Computed values

Compound, Case, Theory, Remark, Result
bare monoclinic-phase HfO2 (001) substrate, "Hf atom (bonded to 3 N and 5 C, and to 2 O of the surface) of intact adsorbed HfCp(NMe2)3, adsorbed at an areal density of 0.95/nm²", r²SCAN on r²SCAN+rVV10 geometries, "the surface is metastable, as it has a lower form; partly dissociated, with a bond stretched by over 18%; a bond of the surface opens", "Bader charge of Hf (ground state) 2.41 e; Bader charge of Hf (with the core hole, counting its charge) 2.36 e; adsorbate's gain of Bader electrons with the core hole (which overstates the charge transfer) 0.28"
H_i near the a-La2O3/a-SiO2 interface, "a-La2O3 side, 3.0 Å from interface 2, nearest neighbors 1 La and 1 O (q = +1), 3 La (q = -1)", r²SCAN, one site in one model; shallow levels aren't counted; its depth differs with its charge, stable charge with the Fermi level at the VBM of amorphous La2O3 1 e; stable charge with the Fermi level at the CBM of amorphous La2O3 -1 e
reaction AlH* → Al* + H* on Al-terminated D023-ZrAl3(110), -, r²SCAN+rVV10//rev-vdW-DF2, the same calculation in rev-vdW-DF2 missed its lab check, activation barrier from the adsorbed reactant 0.52 eV
Si(100)-(2×1):Cl with Cl–Si–Si–Cl dimers, "surface Si atom (bonded to Cl and 2 Si, and to C of the adsorbate; 1.8 Å below the adsorbate-free surface's top heavy atom) beside reacted HCHO (inserted into a surface Si-Si bond), adsorbed at an areal density of 0.85/nm²", HSE06 ΔSCF on r²SCAN+rVV10 geometries, other products may be lower, "core-level Si 2p3/2 binding energy (from the vacuum level of the adsorbate-free surface, calibrated to one measured line) 105.95 eV; core-level Si 2p3/2 binding-energy shift (relative to the substrate's own line) 0.88 eV"